DFT results

| Crystal | Symmetry | Theory | DOS at the Fermi level [per eV per atom] |
|---|---|---|---|
| YbSnF6 | R-3 | r2SCAN | 0.47 |
| CuAu₄Zn₄ | I4/mmm, #139 | r2SCAN | 0.27 |
| Pd6BiSb | Pmma | r2SCAN | 0.51 |
| CaMgIn | P4/nmm, #129 | r2SCAN | 0.51 |
| YScPdZn | F-43m | r2SCAN | 0.56 |
| ScZrV₂Sb₂ | I4mm, #107 | r2SCAN | 0.42 |
| AgPd₂Te₂ | C2/m, #12 | r2SCAN | 0.70 |
| MgZrMn₂Ge₂ | P4mm, #99 | r2SCAN | 0.26 |
| Sc₂FeRuRh₄B₂ | P4/mbm, #127 | r2SCAN | 0.23 |
| CaPdAl₂ | Pnma, #62 | r2SCAN | 0.33 |
| CrCo₆Al₅ | Cmmm, #65 | r2SCAN | 0.47 |
| BaPt₂In₂ | I4/mmm, #139 | r2SCAN | 0.38 |
| V₃PdAg | I4mm, #107 | r2SCAN | 0.79 |
| Li4La3Ge4 | Immm | r2SCAN | 0.28 |
| Nb14ZnSn | P4/mmm | r2SCAN | 1.09 |
| Y₂Pd₃ZnAl₄ | P4̄m2, #115 | r2SCAN | 0.62 |
| SrZn₇Al₅ | Imm2, #44 | r2SCAN | 0.29 |
| CaPtGa2Al | Imm2 | r2SCAN | 0.36 |
| Hf₂Zr₂Ti₃ | C2/m, #12 | r2SCAN | 1.10 |
| Sr₃SnN | Pm3̄m, #221 | r²SCAN+rVV10 | 0.76 |
| BaMgPtAl | R3m, #160 | r2SCAN | 0.49 |
| CaScTaIr₂ | I4̄m2, #119 | r2SCAN | 0.69 |
| NiAg3Au12 | P4/mmm | r2SCAN | 0.32 |
| Dy₃Ru₄Al₁₂ | P6₃/mmc, #194 | r2SCAN | 0.39 |